Simulation summary

## amorphous gallium zinc oxide with an atomic Ga:Zn ratio of 2:1, O atom (bonded to 2 Ga and 1 Zn at 1.81 to 2.02 Å), pristine structure from quench run 3
LAK on r²SCAN geometries results
remark: such values missed their lab check; a learned potential made the glass
quadrupole coupling C_Q of ¹⁷O: 4.71 MHz

## amorphous indium zinc oxide with an atomic In:Zn ratio of 5:1, O atom (bonded to 4 In; 3.43 Å from the defect) at an O vacancy holding one H (charge +1; as H on metal; the missing O was bonded to 3 In; nearest metals In at 1.9 Å, In at 2.0 Å, In at 2.1 Å, In at 3.6 Å and In at 3.7 Å)
LAK on r²SCAN geometries results
remark: such values missed their lab check; a learned potential made the glass
quadrupole coupling C_Q of ¹⁷O: -1.49 MHz

## amorphous indium gallium oxide with an atomic In:Ga ratio of 1:1, O atom (bonded to 2 In and 1 Ga at 1.85 to 2.26 Å), pristine structure from quench run 8
LAK on r²SCAN geometries results
remark: such values missed their lab check; a learned potential made the glass; the sign means little, as η is near 1
quadrupole coupling C_Q of ¹⁷O: 2.78 MHz

## amorphous indium zinc oxide with an atomic In:Zn ratio of 1:5, O atom (bonded to 1 In and 3 Zn; to 2 In and 3 Zn without the defect; 3.95 Å from the defect) at interstitial H (charge +1; as a hydroxyl; nearest metals Zn at 2.4 Å, Zn at 2.5 Å, Zn at 2.5 Å, Zn at 2.6 Å and Zn at 2.6 Å)
DFT-r2SCAN results
remark: such values missed their lab check; a learned potential made the glass; includes a lasting rearrangement of the glass
quadrupole coupling C_Q of ¹⁷O: 2.45 MHz
field-gradient asymmetry η: 0.44

## amorphous gallium zinc oxide with an atomic Ga:Zn ratio of 1:2, O atom (bonded to 4 Zn; 3.53 Å from the defect) at an O vacancy (charge 0; the missing O was bonded to 1 Ga and 2 Zn; nearest metals Zn at 1.3 Å, Ga at 1.6 Å, Zn at 2.2 Å, Zn at 3.4 Å and Ga at 3.4 Å)
LAK on r²SCAN geometries results
remark: such values missed their lab check; a learned potential made the glass
quadrupole coupling C_Q of ¹⁷O: 1.16 MHz

## amorphous gallium zinc oxide with an atomic Ga:Zn ratio of 1:5, O atom (bonded to 1 Ga and 3 Zn; 3.14 Å from the defect) at an O vacancy holding one H (charge +1; as H on metal; the missing O was bonded to 4 Zn; nearest metals Zn at 1.8 Å, Zn at 1.9 Å, Zn at 2.6 Å, Zn at 2.7 Å and Zn at 3.1 Å)
DFT-r2SCAN results
remark: such values missed their lab check; a learned potential made the glass
quadrupole coupling C_Q of ¹⁷O: -3.50 MHz
field-gradient asymmetry η: 0.85

## amorphous indium gallium oxide with an atomic In:Ga ratio of 2:1, O atom (bonded to 4 In; 3.40 Å from the defect) at an O vacancy holding one H (charge +1; as H on metal; the missing O was bonded to 4 In; nearest metals In at 2.0 Å, In at 2.3 Å, In at 2.4 Å, In at 2.5 Å and In at 3.3 Å)
HSE06 on r²SCAN geometries results
remark: such values missed their lab check; a learned potential made the glass; includes a lasting rearrangement of the glass
quadrupole coupling C_Q of ¹⁷O: 2.02 MHz

## amorphous indium gallium oxide with an atomic In:Ga ratio of 1:2, O atom (bonded to 3 In and 1 Ga; 3.12 Å from the defect) at interstitial H (charge -1; as H on metal; nearest metals Ga at 1.7 Å, In at 1.9 Å, Ga at 3.0 Å, Ga at 3.3 Å and In at 3.3 Å)
DFT-r2SCAN results
remark: such values missed their lab check; a learned potential made the glass; usually not the lowest form at this charge
quadrupole coupling C_Q of ¹⁷O: -2.97 MHz
field-gradient asymmetry η: 0.16

## amorphous-phase Ga₂O₃, O atom (bonded to 3 Ga; 3.22 Å from the defect) at an O vacancy (charge +2; the missing O was bonded to 3 Ga; nearest metals Ga at 1.9 Å, Ga at 2.2 Å, Ga at 2.9 Å, Ga at 3.0 Å and Ga at 3.2 Å)
DFT-r2SCAN results
remark: such values missed their lab check; a learned potential made the glass; includes a lasting rearrangement of the glass
quadrupole coupling C_Q of ¹⁷O: 6.21 MHz
field-gradient asymmetry η: 0.34

## amorphous phase of In-Ga-Zn-O with 2:3:1 cation stoichiometry, O atom (bonded to 1 In, 2 Ga and 1 Zn at 1.94 to 2.30 Å), pristine structure from quench run 6
r²SCAN with semicore states results
remark: such values missed their lab check; a learned potential made the glass
quadrupole coupling C_Q of ¹⁷O: 2.59 MHz

## a-InGaZnO₄ at a low density of 4.75 g/cm³, O atom (of a hydroxyl; neighbours Zn at 1.98 Å (which has 4 O), Zn at 2.10 Å (3 O), In at 2.54 Å (6 O); H at 0.966 Å; 0.97 Å from the defect) at interstitial H (charge -1; as a hydroxyl; nearest metals Zn at 2.6 Å, Zn at 2.7 Å, In at 3.0 Å, Ga at 3.5 Å and In at 3.8 Å)
DFT-r2SCAN results
remark: such values missed their lab check; a learned potential made the glass; the structure isn't a minimum in HSE06; metals trap two of the electrons, and in HSE06 such forms are almost never as stable as charge +1; includes a lasting rearrangement of the glass
quadrupole coupling C_Q of ¹⁷O: -6.48 MHz
field-gradient asymmetry η: 0.29

## amorphous indium gallium oxide with an atomic In:Ga ratio of 3:1, O atom (bonded to 2 In and 1 Ga at 1.86 to 2.14 Å), pristine structure from quench run 8
LAK on r²SCAN geometries results
remark: such values missed their lab check; a learned potential made the glass
quadrupole coupling C_Q of ¹⁷O: 4.69 MHz